When an F atom (in C5HF6O2; bonded to C, and to Hf of the surface) of reacted hexafluoroacetylacetone (enol) (split into C5HF6O2 (on Hf and O) and H (on O)) on pristine (001) facet of m-HfO2 (coverage 0.95 per nm²) is calculated with r²SCAN ΔSCF on r²SCAN+rVV10 geometries (remark: its lab check passed, but had no case like this; the surface is metastable, as it has a lower form; other products may be lower), the F 1s binding energy (referenced to the vacuum level of the adsorbate-free surface, calibrated to one measured line) is 693.21 eV. When an F atom (in F6W; bonded to W, and to Al of the surface; one of 2 alike) of reacted WF6 (turned into F6OW (with O from the slab, on Al)) on AlN(10-10) with coadsorbed OH and H, one on each first-layer Al and N atom, respectively (coverage 1.08 per nm²) is calculated with PBEsol ΔSCF on r²SCAN+rVV10 geometries (remark: its lab check passed, but had no case like this; the surface is metastable, as it has a lower form; other products may be lower), the F 1s binding energy (referenced to the vacuum level of the adsorbate-free surface, calibrated to one measured line) is 690.43 eV. When an added F atom (bonded to 5 Ti at 2.05 to 2.09 Å; 2.1 Å into the electrode from the electrode's outer plane) at F on C's site (2.1 Å into the electrode from the electrode's outer plane) in a stack of Ti3AlC(001)/m-HfO2(001)/Ti3AlC(001) MIM structure is calculated with PBEsol ΔSCF on r²SCAN geometries (remark: atoms' shifts narrowly missed their lab check; one small model of the interface; includes a wider rearrangement of the stack; the stack's own moments are left out), the Fermi-level-referenced F 1s binding energy (calibrated with one measured line) is 687.76 eV. When an F atom (bonded to Ta, and to Al of the surface; one of 3 alike) of intact adsorbed TaF5 on bare α-Al2O3(0001) (coverage 0.73 per nm²) is calculated with PBEsol ΔSCF on r²SCAN+rVV10 geometries (remark: its lab check passed, but had no case like this), the F 1s binding energy (referenced to the vacuum level of the adsorbate-free surface, calibrated to one measured line) is 691.34 eV. We ran r²SCAN ΔSCF on r²SCAN+rVV10 geometries on an F atom (in F2Ge; bonded to Ge; one of 2 alike) of the adsorbed product of the step O-H* + O-GeF3* → (O)2GeF2* + HF (earlier: GeF4 binds at O-H and loses F as HF) on amorphous SiO2 with 4.1 OH per nm² (coverage 0.69 per nm²) (remark: its lab check passed, but had no case like this; one small patch, and a learned potential made the glass; the surface is metastable, as it has a lower form; the product may have lower forms) and found that its F 1s binding energy (referenced to the vacuum level of the adsorbate-free surface, calibrated to one measured line) is 692.76 eV. When an F atom (bonded to S; one of 5 alike) of intact adsorbed SF6 on hydroxyl-covered monoclinic ZrO2(-111) with a bridging OH density of 4.5 × 10¹⁴ cm⁻² (coverage 0.75 per nm²) is calculated with HSE06 ΔSCF on r²SCAN+rVV10 geometries (remark: its lab check passed, but had no case like this; less sure, as electrons probably drifted into a level that the hole pulls down), the F 1s binding energy (referenced to the vacuum level of the adsorbate-free surface, calibrated to one measured line) is 693.99 eV. We ran r²SCAN ΔSCF on r²SCAN+rVV10 geometries on an F atom (bonded to Ga of the surface) of reacted ClF3 (split into Cl (on As), F (on As) and 2 × F (on Ga)) on clean GaAs(110) (coverage 0.74 per nm²) (remark: its lab check passed, but had no case like this; other products may be lower) and found that its F 1s binding energy (referenced to the vacuum level of the adsorbate-free surface, calibrated to one measured line) is 688.75 eV. When an F atom (bonded to Al of the surface) of the adsorbed product of the step WF6 → WF5* + F* on clean Al(111) (coverage 0.91 per nm²) is calculated with r²SCAN ΔSCF on r²SCAN+rVV10 geometries (remark: its lab check passed, but had no case like this; the product may have lower forms), the F 1s BE (vs. EF, one-point calibration to experiment) is 683.65 eV. We ran HSE06 ΔSCF on r²SCAN+rVV10 geometries on an F atom (bonded to 3 Mg of the surface) of reacted XeF2 (split into Xe (with no bond to the surface) and 2 × F (on Mg)) on clean MgO(100) (coverage 0.71 per nm²) (remark: its lab check passed, but had no case like this; other products may be lower) and found that its F 1s binding energy (referenced to the vacuum level of the adsorbate-free surface, calibrated to one measured line) is 689.23 eV. We ran HSE06 ΔSCF on r²SCAN+rVV10 geometries on an F atom (bonded to Si of the surface; one of 3 alike) of reacted octafluorocyclobutane (split into C4F5 (on N and Si) and 3 × F (on Si)) on clean (0001) surface of β-Si3N4 (coverage 0.67 per nm²) (remark: its lab check passed, but had no case like this; the surface is metastable, as it has a lower form; other products may be lower) and found that its F 1s binding energy (referenced to the vacuum level of the adsorbate-free surface, calibrated to one measured line) is 691.58 eV. We ran PBEsol ΔSCF on HSE06 geometries on an added F atom (bonded to 1 Hf at 1.92 Å; 0.7 Å into the amorphous SiO2 from the interface) at an O vacancy with added 2 F (charge 0; at the interface) in a stack of orthorhombic Hf0.5Zr0.5O2(100) film on an amorphous SiO2 substrate (remark: atoms' shifts narrowly missed their lab check; one small model of the interface; the alloy is an ordered stand-in) and found that its core-level F 1s binding energy (from the valence band maximum of orthorhombic Hf0.5Zr0.5O2, calibrated to one measured line) is 681.61 eV. We ran HSE06 ΔSCF on r²SCAN+rVV10 geometries on an F atom (in F4Mo; bonded to Mo, and to Ga of the surface; F-Mo 2.15 Å, F-surface Ga 1.87 Å) of reacted MoF6 (split into F4Mo (on Ga and O) and 2 × F (on Ga)) on bare β-Ga2O3(010) (coverage 0.73 per nm²) (remark: its lab check passed, but had no case like this; the surface is metastable, as it has a lower form; other products may be lower) and found that its F 1s binding energy (referenced to the vacuum level of the adsorbate-free surface, calibrated to one measured line) is 691.40 eV. We ran r²SCAN ΔSCF on r²SCAN+rVV10 geometries on an F atom (bonded to Mo, and to Ti of the surface; F-Mo 2.06 Å, F-surface Ti 2.03 Å) of intact adsorbed MoF6 on hydroxylated anatase TiO2(001), with 4.7 terminal OH per nm² (coverage 0.78 per nm²) (remark: its lab check passed, but had no case like this; the real surface's full reconstruction is left out; at best metastable, as a reacted form is lower) and found that its F 1s binding energy (referenced to the vacuum level of the adsorbate-free surface, calibrated to one measured line) is 690.92 eV. We ran r²SCAN ΔSCF on r²SCAN+rVV10 geometries on a surface F atom (bonded to Si, and to Zr of the adsorbate; 0.1 Å above the adsorbate-free surface's top heavy atom) beside intact adsorbed Zr(NMe2)4 on 2×1-reconstructed Si(100) slab with both atoms of every dimer singly F-terminated (coverage 0.85 per nm²) (remark: its lab check passed, but had no case like this; at best metastable, as a reacted form is lower) and found that its F 1s binding energy (referenced to the vacuum level of the adsorbate-free surface, calibrated to one measured line) is 690.57 eV. We ran PBEsol ΔSCF on HSE06 geometries on an added F atom (bonded to 2 Hf at 2.08 to 2.10 Å with an angle of 153°; 0.9 Å into the monoclinic HfO2 from the interface) at an O vacancy with added 2 F (charge 0; 0.1 Å into the amorphous SiO2 from the interface) in a stack of m-HfO2(001) on a-SiO2 (remark: atoms' shifts narrowly missed their lab check; one small model of the interface; atoms move off their sites) and found that its core-level F 1s binding energy (from the valence band maximum of monoclinic HfO2, calibrated to one measured line) is 683.36 eV. When an F atom (bonded to 2 W of the surface; one of 2 alike) of reacted CF3 (split into CF (on W) and 2 × F (on W)) on clean W(110) (coverage 0.88 per nm²) is calculated with RPBE ΔSCF on r²SCAN+rVV10 geometries (remark: its lab check passed, but had no case like this; other products may be lower), the F 1s BE (vs. EF, one-point calibration to experiment) is 684.45 eV. We ran HSE06 ΔSCF on r²SCAN+rVV10 geometries on an F atom (bonded to 2 Cu of the surface) of reacted NF3 (split into NO (with O from the slab, with no bond to the surface) and 3 × F (on Cu)) on bare Cu2O(111) (coverage 0.81 per nm²) (remark: its lab check passed, but had no case like this; another termination may be more stable; the surface is metastable, as it has a lower form; includes a rearrangement of the slab; other products may be lower; less sure, as electrons probably drifted into a level that the hole pulls down) and found that its F 1s binding energy (referenced to the vacuum level of the adsorbate-free surface, calibrated to one measured line) is 687.68 eV. When an F atom (in ClF; bonded to Cl) of reacted ClF3 (split into ClF (on Pt) and 2 × F (on Pt)) on clean Pt(111) (coverage 0.94 per nm²) is calculated with PBEsol ΔSCF on r²SCAN+rVV10 geometries (remark: its lab check passed, but had no case like this; other products may be lower), the F 1s BE (vs. EF, one-point calibration to experiment) is 683.16 eV. When an F atom (bonded to B; one of 2 alike) of intact adsorbed BF3 on clean GaN(10-10) (coverage 1.01 per nm²) is calculated with HSE06 ΔSCF on r²SCAN+rVV10 geometries (remark: its lab check passed, but had no case like this; partly dissociated, with a bond stretched by over 18%), the F 1s binding energy (referenced to the vacuum level of the adsorbate-free surface, calibrated to one measured line) is 690.41 eV. We ran HSE06 ΔSCF on r²SCAN+rVV10 geometries on an F atom (bonded to 2 Zn of the surface) of reacted NF3 (split into NO (with O from the slab, on O) and 3 × F (on Zn)) on hydroxylated wurtzite ZnO(0001), with 5.6 bridging OH per nm² (coverage 0.92 per nm²) (remark: its lab check passed, but had no case like this; the slab has an unscreened polarization field; the slab's own field lowers the top's lines by roughly 0.2 eV against the substrate's; other products may be lower) and found that its F 1s binding energy (referenced to the vacuum level of the adsorbate-free surface, calibrated to one measured line) is 686.43 eV. When an F atom (bonded to C; one of 2 alike) of intact adsorbed CF3 on clean TiN(100) (coverage 0.86 per nm²) is calculated with RPBE ΔSCF on r²SCAN+rVV10 geometries (remark: its lab check passed, but had no case like this; the hole is probably overscreened in this small cell), the F 1s BE (vs. EF, one-point calibration to experiment) is 687.38 eV. We ran r²SCAN ΔSCF on HSE06 geometries on an added F atom (bonded to 1 Si at 1.60 Å; 0.4 Å into the amorphous SiO2 from the Si0.5Ge0.5/SiO2 interface at the channel's upper face) at a Si dangling bond (backed by one Ge, one O and one Si) with added F (charge 0; 0.2 Å into the Si0.5Ge0.5 from the Si0.5Ge0.5/SiO2 interface at the channel's upper face) in a stack of HfO2/SiO2 on strained Si0.5Ge0.5(001) with the in-plane lattice constant of Si (remark: atoms' shifts narrowly missed their lab check; one small model of the interface; the alloy is an ordered stand-in) and found that its F 1s core-level energy below the Si0.5Ge0.5 valence band maximum, with one-point calibration to experiment is 685.99 eV. When an added F atom (bonded to 1 Al at 1.77 Å; 0.5 Å into the amorphous Al2O3 from the interface) at an As dangling bond (backed by one Al, one Ga and one In) with added F (charge -2; 0.1 Å into the In0.5Ga0.5As from the interface) in a stack of Al2O3 on In0.5Ga0.5As(001) with As termination is calculated with HSE06 ΔSCF (remark: atoms' shifts narrowly missed their lab check; one small model of the interface; the alloy is an ordered stand-in; the passivant doesn't stay bonded at the defect; the defect has rebonded away from its first site), the F 1s core-level energy below the In0.5Ga0.5As valence band maximum, with one-point calibration to experiment is 684.35 eV.